First-principles data

crystal, space group, system, theory, mean atomic volume [Å³ per atom]
Al2NP, P3m1, -, DFT (PBE), 15
ordered In0.5Ga1.5O3, R-3, "ordered, space group R-3, 12% unlike pairs", DFT (PBE), 11
GeSe2, P-3m1, -, rev-vdW-DF2, 23
La2O6ScV, P4/mmm, -, DFT (PBEsol), 12
Ag4Cr3NiO8, P2/m, -, PBE+U, 12
Al2BaO6Zr, P21/m, at 3 GPa, PET-MAD-S 1.6 (machine-learned potential), 13
MgS2, R-3m, -, DFT (PBEsol), 20
PbSi9, R3m, at 2 GPa, DFT (PBE), 22